Simulation summary

| crystal | system | functional | effective coordination number (ECN) of V | mean bond distance of V to its bonded neighbours [Å] | effective coordination number (ECN) of O | mean bond distance of O to its bonded neighbours [Å] |
|---|---|---|---|---|---|---|
| polar orthorhombic (Pca21) Hf0.5Zr0.5O2 with Al on 9.38% of the cation sites and V on 9.38% of the cation sites | stress-free, one quasi-random Hf13Zr13Al3V3O64 cell | r²SCAN+rVV10 | 4.5 | 1.813 | 2.9 | 2.047 |